Calculated properties

low-cristobalite SiO₂(101) (single-silanol coverage: 4.9 nm⁻²), band of the umbrella of CH3 bonded to Si (3 modes per cell) at the reacting site before the step O-SiMe3* + ZrCp(NMe2)3 → O-Zr(C5H5)(NMe2)2* + SiMe3(NMe2) (earlier: SiMe3(NMe2) binds at O-H and loses NMe2 as HNMe2), cell covering 1.6 square nanometres by r2SCAN+rVV10 (remark: not checked against measurements) => infrared intensity per cell for polarization perpendicular to the surface 19 km/mol